DFT results

LAK run on Sn2Ge3 (I41, No. 80), Ge_i[0], Sn-rich limit, 30-atom supercell (remark: doubtful: it includes the strain energy of another functional's geometry) finished: formation enthalpy = 3.83 eV
r²SCAN run on BaAl4Se7 (Pc, No. 7), V_Al[0] (site 1 of 4), relative to the pure elements, supercell of 24 atoms finished: formation enthalpy = 4.09 eV
r²SCAN run on BaPdAgSb2 (P4/nmm, No. 129), V_Ba[0], relative to the pure elements, supercell of 30 atoms finished: formation enthalpy = 4.29 eV
HSE06 run on Ti2N (P-3m1, No. 164), V_Ti[0], N-rich limit, 27-atom supercell (remark: doubtful: it includes the strain energy of another functional's geometry) finished: formation enthalpy = 1.88 eV
vdW-DF run on Li3TaO4 (P2/c, No. 13), V_Li[0] (site 6 of 6), relative to the pure elements, supercell of 48 atoms (remark: doubtful: it includes the strain energy of another functional's geometry) finished: formation enthalpy = 5.05 eV
r²SCAN run on Fe2P2O7 (C2/m), neutral O vacancy (site 1 of 3), 33-atom cell, from the pure elements (remark: doubtful: the cells may be in different spin or electronic states, so their differences needn't come from the stated change) finished: formation enthalpy = 3.59 eV
HSE06 run on In2Al2N3P (Pm, No. 6), In_P[0] (next to 2 Al and 2 In), relative to the pure elements, supercell of 32 atoms (remark: doubtful: it includes the strain energy of another functional's geometry) finished: formation enthalpy = 2.75 eV
HSE06 run on Rh3Pt (I4/mmm, No. 139), V_Rh[0] (site 2 of 2), Pt-rich limit, 32-atom supercell (remark: doubtful: it includes the strain energy of another functional's geometry) finished: formation enthalpy = 1.47 eV
MACE-MPA-0 (machine-learned potential) run on YCu7O12 (Im-3, No. 204), V_O[0], relative to the pure elements, supercell of 40 atoms finished: formation enthalpy = 0.92 eV
HSE06 run on Y10In3Te3 (P-62m), neutral In-on-Te antisite, 32-atom cell, from the pure elements (remark: doubtful: it includes the strain energy of another functional's geometry) finished: formation enthalpy = 1.38 eV
OFR2 run on Ag7Cu2 (C2/m, No. 12), Cu_Ag[0] (site 2 of 4), Cu-rich limit, 27-atom supercell (remark: doubtful: it includes the strain energy of another functional's geometry) finished: formation enthalpy = 0.39 eV
PBEsol+D3(BJ) run on Mg2SiO4 (I-42d, No. 122), Si_i[0], relative to the pure elements, supercell of 56 atoms (remark: doubtful: it includes the strain energy of another functional's geometry) finished: formation enthalpy = 5.02 eV
r2SCAN+D3(BJ) run on In7P3As3Sb (Imm2), neutral In vacancy (site 5 of 7), 28-atom cell, from the pure elements finished: formation enthalpy = 4.42 eV
PBEsol run on CuGaSiO4 (I212121, No. 24), V_O[0] (next to 1 Ga and 1 Si), relative to the pure elements, supercell of 28 atoms finished: formation enthalpy = 3.57 eV
PET-OMAD-S (machine-learned potential) run on Al8P7As (Pm, No. 6), H_i[0], relative to the pure elements, supercell of 32 atoms finished: formation enthalpy = 1.05 eV
PET-OMat-S (machine-learned potential) run on Cu4Al3 (R-3, No. 148), H_i[0], Al-rich limit, 28-atom supercell finished: formation enthalpy = 1.08 eV